{"compound": "NaBeAs", "space_group": "P-6m2, #187", "method": "PBEsol", "remark": "doubtful", "wavenumber of the lowest-lying optical phonon at the Brillouin zone centre (negative if imaginary) [cm⁻¹]": 135.6, "mean clamped-ion dielectric constant": 7.761, "direction-averaged n(0)": 2.786}
{"compound": "Mg3Zn2STe4", "space_group": "Cm, #8", "system": "in the Cd3Zn2STe4 lattice", "method": "HSE06", "calculated E_gap [eV]": 2.45}
{"compound": "AlCu", "space_group": "P6/mmm, #191", "system": "[1-100] axis strained uniaxially by -2.4%", "method": "PBEsol", "average DOS within approximately ±0.2 eV of the Fermi level [states/eV per atom]": 0.301, "E(ε) − E(0) [meV/atom]": 3.281, "uniaxial normal stress (compression negative) [GPa]": -3.268}
{"compound": "NiAg3", "space_group": "Pm-3m", "method": "MACE-MPA-0 (machine-learned potential)", "V/N [Å3/atom]": 16.3}
{"compound": "Bi2GeO5", "space_group": "Cmc21", "system": "-0.75% biaxial strain in the (100) plane", "method": "HSE06", "calculated minimum direct energy gap [eV]": 3.932, "experiment": "Bi2GeO5 (orthorhombic, Cmc21): optical gap = 3.35 eV (powder, nanostructure, from absorption edge near 370 nm, nanosheet microflowers, UV-vis diffuse reflectance)"}
{"compound": "Mg2GaBiO6", "space_group": "R3, #146", "system": "biaxial ε∥ = -3%, (10-10) plane", "method": "r2SCAN", "V/N [Å3/atom]": 10.5}
{"compound": "Ta2Co2Ir3Rh", "space_group": "Fmmm, #69", "method": "PBEsol", "remark": "without LO-TO splitting", "ω_max(Γ) [cm⁻¹]": 253}
{"compound": "ScNiRhSi2", "space_group": "I-4m2", "method": "SevenNet-l3i5 (machine-learned potential)", "E_f [eV atom⁻¹]": -0.92}